DFT results

Cs<sub>2</sub>BeH<sub>4</sub> (space group #62) by r2SCAN shifted to the HSE06 gap => onset of direct absorption at 1 per μm 5.39 eV, calculated onset above band gap 0.01 eV, onset of direct absorption at 10 per μm 5.63 eV, direct absorption at 589 nm 0.00 per μm, efficiency of an ideal solar cell 0.5 μm thick by direct absorption 0.0 %
Mg<sub>8</sub>NiZn<sub>2</sub> (space group #12) by DFT (r2SCAN) => colour CIELAB (L*) 91, colour CIELAB (a*) 0.00, colour CIELAB (b*) 0.00, colour CIELAB (C*) 1
Ir<sub>2</sub>CuZn (space group #12) by DFT (r2SCAN) => bulk modulus 247 GPa
Ba<sub>2</sub>Pt<sub>6</sub>SiB (space group #166) by DFT (r2SCAN) => mean Bader charge (Ba) 1.33 e, mean Bader charge (Pt) -0.63 e, mean Bader charge (Si) 0.97 e, mean Bader charge (B) 0.12 e
NiPd2Te4 (space group C2/m) by DFT (r2SCAN) => width of hyperbolic range 0.00 eV, mean interband ε2 from 800 to 2500 nm 59
TiVMoO<sub>6</sub> (space group #102) by r2SCAN+U => volume 11 Å³/atom
RbTi<sub>2</sub>Br<sub>8</sub> (space group #2) by r2SCAN+U+rVV10 => nearest neighbours (Ti–Br) 2.37 Å, nearest neighbours (Rb–Br) 3.74 Å
KLaPuCl6 (space group P-31c) by r2SCAN+U => mean Bader basin volume (K) 22.7 Å³, mean Bader basin volume (La) 21.3 Å³, mean Bader basin volume (Pu) 24.1 Å³, mean Bader basin volume (Cl) 38.1 Å³
MoRhCu (space group #44) by DFT (r2SCAN) => field gradient Vzz (Cu) 1.32 ×10²¹ V/m², field gradient's asymmetry (Cu) 0.42, quadrupole coupling size (Cu) 7.03 MHz, highest NQR line (Cu) 3.62 MHz
Sc2RhZn16 (space group R3m) by DFT (r2SCAN) => electrons per atom (filled shells, Sc 3d) 2.3, band centre from the Fermi level (filled shells, Sc 3d) -1.62 eV, electrons per atom (filled shells, Rh 4d) 8.8, band centre from the Fermi level (filled shells, Rh 4d) -2.30 eV, electrons per atom (filled shells, Zn 3d) 10, band centre from the Fermi level (filled shells, Zn 3d) -7.80 eV
Sc<sub>2</sub>RuZn (space group #225) by DFT (r2SCAN) => wavelength (dip in reflectance) 400 nm, reflectance (dip in reflectance) 40 %
CaMg6Ga6 (space group Immm) by DFT (r2SCAN) => electrons per atom (filled shells, Ga 4s) 1.4, band centre from the Fermi level (filled shells, Ga 4s) -6.15 eV, electrons per atom (filled shells, Ga 4p) 2.8, band centre from the Fermi level (filled shells, Ga 4p) -3.29 eV